Compound; Space group; Method; Result
Fe3Zn; R-3m, No. 166; DFT (PBEsol); "D(E) averaged from about 0.2 eV below to about 0.2 eV above E_F 1.079 states/eV per atom; Fermi-surface average of v_F 2.684 10⁵ m/s; spin polarization near E_F 10.71 %; maximum site-projected spin moment 1.486 μ_B; MAE per atom (> 0 for easy axis) -0.034 meV per atom; MAE per unit volume (positive for easy-axis anisotropy) -0.498 MJ/m³"
CsNa2Sb; R-3m, No. 166; DFT-LDA; conduction-band effective mass 0.07 m0